DFT results

LiNbO3-type ZnGeO3 (space group R3c) was studied in GGA-PBEsol, where its lowest photon energy hν with α ≥ 10 μm⁻¹ equals 3.566 eV, its R(589 nm) equals 16.04 %, its index of refraction at 589 nm equals 2.336, its k at 589 nm equals 0.028, its index of refraction at 193 nm equals 2.301 and its k at 193 nm equals 0.718.
Within HSE, tetragonal FeNi$_{2}$W (space group P4/mmm) is found to have a formation energy per atom of 0.51 eV/atom.
cubic Cr$_{2}$P (space group Fm$\bar{3}$m) was studied in MGGAC, where its DOS within ~0.4 eV of E$_{F}$ equals 0.718 states/eV per atom, its spin polarization near E$_{F}$ equals -24.55 % and its maximum site-projected spin moment equals 2.899 μ_B.
Mo2SiP (space group Pmc21) (1 + 1 superlattice) was studied in r²SCAN, where its theoretical density equals 7.104 g/cm^3, its nearest-neighbor distance averaged over all atoms equals 2.482 Å, its length of lattice vector a equals 3.216 Å, its b lattice parameter equals 6.449 Å, its unit-cell parameter c equals 5.657 Å and its mean nearest-neighbour (NN) distance of phosphorus for a coordination number of 8 equals 2.553 Å.
tetragonal AgGa$_{3}$P$_{2}$Se$_{2}$ (space group P$\bar{4}$m2) was studied in PET-MAD-S 1.6 (machine-learned potential), where its Hill shear modulus equals 28.05 GPa, its isotropic Young's modulus in the Voigt–Reuss–Hill (VRH) scheme equals 73.45 GPa, its elastic stiffness coefficient c$_{11}$ equals 115.1 GPa, its elastic stiffness coefficient c$_{12}$ equals 25.36 GPa, its elastic stiffness coefficient c$_{13}$ equals 49.02 GPa and its elastic stiffness coefficient c$_{33}$ equals 101.7 GPa.
Within PET-MAD-S 1.6 (machine-learned potential), orthorhombic Sc$_{4}$Zn$_{2}$SeS (space group Amm2) (1 + 1 superlattice) is found to have a Hill shear modulus of 43.07 GPa, an isotropic Young's modulus in the Voigt–Reuss–Hill (VRH) scheme of 109.0 GPa, a highest Γ-point phonon frequency of the simulation cell of 304.2 cm⁻¹, a Voigt-Reuss-Hill Poisson ratio ν$_{VRH}$ of 0.265, a polycrystalline longitudinal sound velocity of 5.453 km s⁻¹ and a polycrystalline transverse sound velocity of 3.082 km s⁻¹.
cubic Ti$_{3}$Zn (space group Pm$\bar{3}$m) was studied in TPSS (remark: doubtful: it includes the strain energy of another functional's geometry), where its formation energy per atom equals -0.12 eV/atom.
Pd2AgGa (space group P4/mmm) was studied in HSE, where its theoretical band gap equals 0.00 eV.
trigonal AlGaN$_{2}$ (space group P3m1) (3 + 3 superlattice) was studied in DFT-LDA, where its electron effective mass m* equals 0.27 m₀.
Within MS-B86bl, orthorhombic MoWPt$_{2}$Pd$_{2}$ (space group Pmm2) (2 + 2 superlattice) is found to have a theoretical band gap of 0.00 eV.
SrAgIn2Sn (space group I4mm) was studied in r²SCAN, where its length of lattice vector a equals 4.655 Å, its unit-cell parameter c equals 12.48 Å, its theoretical density equals 6.677 g/cm^3, its nearest-neighbor distance averaged over all atoms equals 2.925 Å and its mean nearest-neighbour (NN) distance of silver for a coordination number of 5 equals 2.800 Å.
trigonal TaNbPt$_{2}$Se$_{6}$Te$_{2}$ (space group P3m1) (1 + 1 superlattice) was studied in r²SCAN+D3(BJ), where its cell volume per atom equals 23.3 Å^3/atom.